First-principles data

Within transition-state theory on ωB97M-V//r2SCAN+rVV10, the reaction Ru(dmbd)(CO)3 → Ru(dmbd)(CO)2* + CO (Ru(dmbd)(CO)3 = tricarbonyl(2,3-dimethylbutadiene)ruthenium) at a full inhibitor layer of trimethoxy(propyl)silane (bound by Si(nPr)(OMe)3 + H* → SiC5H13O2* + CH4O; 2.8 per nm²), less one molecule per cell, on OH-terminated amorphous SiO<sub>2</sub> (4.1 OH nm⁻²) (1.45 nm² supercell, gas pressure 10 Pa) (remark: not checked against measurements; from a constrained structure, not a true saddle; one patch of a glass that a learned potential made; the products lie above the transition state; the slab has a lower form; with estimated vibrations) is found to have a log k (base 10, k in s⁻¹) for the surface reaction from the adsorbed state at 250 °C of -8.0.

The reaction N-H* + HfCp(NMe2)3 → N-Hf(C5H5)(NMe2)2* + HNMe2 (HfCp(NMe2)3 = (cyclopentadienyl)tris(dimethylamido)hafnium) at a full inhibitor layer of benzotriazole (bound by benzotriazole + NH2* → C6H4N3* + NH3; 3.4 per nm²) on amorphous Si<sub>3</sub>N<sub>4</sub> with 4.3 NH<sub>2</sub> and 4.3 NH per 100 Å² of surface (1.16 nm² supercell, gas pressure 10 Pa) was studied in transition-state theory on ωB97M-V//r2SCAN+rVV10 (remark: not checked against measurements; from a constrained structure, not a true saddle; its edge-sharing tetrahedra may be unusually reactive; one patch of a glass that a learned potential made; the slab has a lower form; with estimated vibrations), where its log k (base 10, k in s⁻¹) for the surface reaction from the adsorbed state at 250 °C equals -39.3.